[r2SCAN] AlO8Sr4Ta (Cmmm): electrons per atom (filled shells, Al 3p) = 0.6, band centre from the valence band top (filled shells, Al 3p) = -3.78 eV, electrons per atom (filled shells, Ta 5d) = 2.4, band centre from the valence band top (filled shells, Ta 5d) = -4.09 eV, electrons per atom (filled shells, O 2p) = 5.2, band centre from the valence band top (filled shells, O 2p) = -2.14 eV
[r2SCAN] Ac2AgOsO8 (P-1): electrons per atom (filled shells, Ag 4d) = 9.2, band centre from the Fermi level (filled shells, Ag 4d) = -4.53 eV, electrons per atom (filled shells, Ac 6d) = 1.0, band centre from the Fermi level (filled shells, Ac 6d) = -3.60 eV, electrons per atom (filled shells, Ac 5f) = 0.4, band centre from the Fermi level (filled shells, Ac 5f) = -3.03 eV
[r2SCAN] CDy3Pb (Pm-3m): electrons per atom (filled shells, Dy 5d) = 2.0, electrons per atom (filled shells, Pb 6s) = 1.5, band centre from the Fermi level (filled shells, Pb 6s) = -9.23 eV, electrons per atom (filled shells, Pb 6p) = 3.1, band centre from the Fermi level (filled shells, Pb 6p) = -2.55 eV, electrons per atom (filled shells, C 2p) = 3.3
[r2SCAN] Au3Ba4Mg (Pmm2): electrons per atom (filled shells, Ba 5p) = 6.0, band centre from the Fermi level (filled shells, Ba 5p) = -14.38 eV, electrons per atom (filled shells, Au 5d) = 9.9, band centre from the Fermi level (filled shells, Au 5d) = -4.58 eV
[r2SCAN+U] FeIrO6Sc (P-31c): electrons per atom (filled shells, O 2p) = 4.9, band centre from the valence band top (filled shells, O 2p) = -3.36 eV
[r2SCAN] AlFe2Ni (F-43m): electrons per atom (filled shells, Fe 3d) = 6.8, band centre from the Fermi level (filled shells, Fe 3d) = -2.37 eV, electrons per atom (filled shells, Ni 3d) = 8.8, band centre from the Fermi level (filled shells, Ni 3d) = -2.49 eV, electrons per atom (filled shells, Al 3p) = 2.7, band centre from the Fermi level (filled shells, Al 3p) = -3.76 eV
[r2SCAN] InPt2Sc4 (P63/mmc): electrons per atom (filled shells, Sc 3d) = 1.8, band centre from the Fermi level (filled shells, Sc 3d) = -2.07 eV, electrons per atom (filled shells, Pt 5d) = 9.0, band centre from the Fermi level (filled shells, Pt 5d) = -3.71 eV, electrons per atom (filled shells, In 5s) = 1.3, band centre from the Fermi level (filled shells, In 5s) = -5.87 eV
[r2SCAN] CGe3Pr5 (P63/mcm): electrons per atom (filled shells, Pr 5d) = 2.0, electrons per atom (filled shells, Ge 4s) = 1.4, band centre from the Fermi level (filled shells, Ge 4s) = -7.59 eV, electrons per atom (filled shells, Ge 4p) = 3.1, band centre from the Fermi level (filled shells, Ge 4p) = -1.34 eV, electrons per atom (filled shells, C 2p) = 3.1